Computed values

According to r2SCAN, a V_As–2F complex near the Al2O3/As-terminated GaAs(001) interface (in the GaAs, 0.7 Å away from interface 1 with Al2O3, top (001) face, arsenic termination) (remark: one site in one model; the defect moves or rebonds away from this site; includes a wider rearrangement of the stack; not checked against measurements) has a total detachment energy of 2 F to free atoms at unchanged charge state +1 of 13.21 eV, a total detachment energy of 2 F to free atoms at unchanged charge state 0 of 12.10 eV and an energy to remove 2 F atoms to the free-atom limit, Fermi level at the top of the GaAs valence band of 12.99 eV.
At the r2SCAN level, an O-vacancy–2F complex near the interface of an Al2O3 overlayer on GaN(0001) (amorphous Al2O3 on GaN(000-1) (N face), interface no. 2, 1.1 Å from the interface into the Al2O3) (remark: one site in one model; a nearby site is lower; a lower state of another sort isn't counted; a lower structure may be missing; not checked against measurements) shows an energy to remove 2 F atoms to the free-atom limit, Fermi level at the top of the GaN valence band of 9.36 eV.